{"compound": "RhSn2", "space_group": "No. 140", "system": "+3% (110) biaxial strain, out-of-plane dimension fixed", "method": "MACE-MPA-0 (machine-learned potential)", "lowest optical phonon at the zone centre (negative if imaginary) [cm⁻¹]": 71.85}
{"compound": "Cu2CdTiS4", "space_group": "No. 121", "method": "r2SCAN meta-GGA", "lowest optical phonon at the zone centre (negative if imaginary) [cm⁻¹]": 62.29}
{"compound": "Li3Y6Al2In", "space_group": "No. 71", "method": "PET-OMat-S (machine-learned potential)", "lowest optical phonon at the zone centre (negative if imaginary) [cm⁻¹]": 60.68}
{"compound": "LaCO3F", "space_group": "No. 189", "system": "+2.4% [0001]/[11-20] shear strain", "method": "r2SCAN meta-GGA", "lowest optical phonon at the zone centre (negative if imaginary) [cm⁻¹]": 54.50, "mean electronic relative permittivity": 3.104, "long-wavelength refractive index (mean over directions)": 1.762}
{"compound": "Ba2SrIn", "space_group": "No. 99", "method": "HSE06 hybrid DFT", "lowest optical phonon at the zone centre (negative if imaginary) [cm⁻¹]": 33.18}
{"compound": "TaWSe3Te", "space_group": "P3m1", "system": "+3% shear strain between [0001] and [1-100]", "method": "r²SCAN+D3(BJ)", "lowest optical phonon at the zone centre (negative if imaginary) [cm⁻¹]": 17.92}
{"compound": "Zr5Zn", "space_group": "No. 189", "method": "HSE06 hybrid DFT", "lowest optical phonon at the zone centre (negative if imaginary) [cm⁻¹]": 65.40}
{"compound": "RuAsTe", "space_group": "No. 14", "system": "+5.4% [100]/[010] shear strain", "method": "MACE-MPA-0 (machine-learned potential)", "lowest optical phonon at the zone centre (negative if imaginary) [cm⁻¹]": 87.28}